An O atom (bonded to 1 In and 2 Ga; 3.47 Å from the defect) at an O vacancy holding one H (charge +1; as H on metal; the missing O was bonded to 2 In and 1 Ga; nearest metals Ga at 1.9 Å, In at 2.1 Å, In at 2.5 Å, Ga at 3.5 Å and In at 3.5 Å) in amorphous phase of InGaZnO4 (270 K/ps quench) was studied in LAK on r2SCAN geometries (remark: such values missed their lab check; a learned potential made the glass), where its ¹⁷O quadrupole coupling C_Q (eQV_zz/h) equals 5.14 MHz.